DFT results

At the DFT-HSE06 level, As2 Bi3 Sb1 Y6 (space group C2/m, no. 12) (4 GPa) shows a density of states within about 0.4 eV of the Fermi energy of 0.106 states/eV per atom.